Simulation summary

BiAlO3 (Pmc21) by HSE06 → calculated smallest direct band-gap energy Eg,dir 4.02 eV, calculated E_gap with SO coupling 3.27 eV, calculated smallest same-k valence-to-conduction gap with SOC 3.68 eV
OsC3O3I2 (C2/m) by r²SCAN+rVV10 shifted to the HSE06 gap → static index of refraction (electronic only) 2.07, high-frequency relative permittivity 4.30, optical constant n at 589 nm 2.17, Δn(λ → ∞) 0.092, birefringence at a wavelength of 589 nm 0.132, Abbe value 14
FeCo2AuN (P4/mmm) by r2SCAN → G 85.4 GPa, elastic modulus 225 GPa, Poisson's ratio 0.32, calculated density 11.2 g/cm³, bulk modulus under hydrostatic loading 205 GPa, Ranganathan–Ostoja-Starzewski anisotropy index 0.19
La2Ni4AgGe3 (P-4m2) by r2SCAN → shortest Ni–Ge distance 2.36 Å, shortest Ni–Ag distance 2.50 Å, shortest La–Ni distance 3.19 Å
C14H18N2O4S (P-1) by r²SCAN+rVV10 → 2p orbital population per C atom (occupied states) 2.8, VBM-referenced center of mass of the occupied C 2p partial DOS -5.38 eV, 1s orbital population per H atom (occupied states) 0.7, VBM-referenced center of mass of the occupied H 1s partial DOS -5.86 eV, 2p orbital population per O atom (occupied states) 4.7, VBM-referenced center of mass of the occupied O 2p partial DOS -3.66 eV
Cu2Te2O5Cl2 (P-4) by r2SCAN → G 18.2 GPa, elastic modulus 44.9 GPa, Poisson's ratio 0.23, calculated density 4.73 g/cm³, bulk modulus under hydrostatic loading 25.4 GPa, Ranganathan–Ostoja-Starzewski anisotropy index 1.2
C14 MgCo2 by r2SCAN → 400–700 nm absorption cross section per volume of a sphere in water in the small-particle limit 18 μm²/μm³, 700–1350 nm absorption cross section per volume of a sphere in water in the small-particle limit 4.4 μm²/μm³
Ca3Pt4Zn4 (Immm) by r2SCAN → density of states at the Fermi level 0.37 per eV per atom
Sc2SnP (R-3m) by r2SCAN → λ_dip (reflectance) 580 nm, dip reflectivity R_dip 43 %
Nb6MoRu (Pm-3) by r2SCAN → interband ε2 at 3 eV 21, interband ε2 at 5 eV 14
Cs2NaMo3F12 (R-3m) by r²SCAN+U → effective DOS Nv (T = 300 K) 7e+20 cm^-3, energy separation to the next valence band of the same spin 0.00 eV
CaAlGeF (P4/nmm) by r2SCAN → E_hull 42 meV/atom, cohesive energy 4.46 eV per atom, calculated density 3.67 g/cm³
In3VO7 (Cmcm) by r2SCAN → electron density-of-states effective mass 1.7 m_e, conduction-band effective DOS at 300 K 5.8e+19 cm^-3, energy of the next conduction band above the lowest one 0.09 eV, mh* 1.8 m_e, hole DOS effective mass 2.8 m_e, effective DOS Nv (T = 300 K) 1.2e+20 cm^-3
SrAcB12 (Fm-3m) by r2SCAN → DOS(EF) (with SOC) 0.07 per eV per atom
ZrTaGa (Ima2) by r2SCAN → Re(ε) at 633 nm 2.9, ε″(633 nm) 20
RuRhGaGe (F-43m) by r2SCAN → colour parameter L* 77, CIELAB a* -1, yellowness (b*) -4, CIELAB chroma C* 4
Ti5Ta2Al2 (C2/m) by r2SCAN → average volume of titanium atoms by Bader partitioning 13.3 Å^3, average volume of tantalum atoms by Bader partitioning 24.0 Å^3, average volume of aluminum atoms by Bader partitioning 19.4 Å^3
C3H14AgClN6OS3 (P-1) by r²SCAN+rVV10 → electron density-of-states effective mass 3.1 m_e, conduction-band effective DOS at 300 K 1.4e+20 cm^-3, energy of the next conduction band above the lowest one 0.25 eV, mh* 5.4 m_e, hole DOS effective mass 7.2 m_e, effective DOS Nv (T = 300 K) 4.8e+20 cm^-3
CoRh2IrO8 (P2/m) by r²SCAN+U → 400–700 nm absorption cross section per volume of a sphere in water in the small-particle limit 13 μm²/μm³, 700–1350 nm absorption cross section per volume of a sphere in water in the small-particle limit 13 μm²/μm³
BaZnO2 (Pna21) by r2SCAN → effective mass of electrons 0.38 m_e
Co2(AsO4)(OH) (Pnnm) by r²SCAN+U → absolute value of the nuclear quadrupole coupling constant of arsenic 12.6 MHz, position of the highest-frequency peak in the arsenic NQR spectrum 7.14 MHz
Gd3FeO6 (Cmc21) by HSE06 → size of the largest magnetic moment inside any gadolinium atomic sphere 6.88 μB, size of the largest magnetic moment inside any iron atomic sphere 3.77 μB, size of the largest magnetic moment inside any oxygen atomic sphere 0.20 μB
BaSiO3 (P21/c) by r2SCAN → electron density-of-states effective mass 0.44 m_e, conduction-band effective DOS at 300 K 7.3e+18 cm^-3, energy of the next conduction band above the lowest one 0.28 eV, mh* 14 m_e, hole DOS effective mass 11 m_e, effective DOS Nv (T = 300 K) 9.8e+20 cm^-3
Fr2AmO4 (I4/mmm) by r2SCAN → effective mass of electrons 4.20 m_e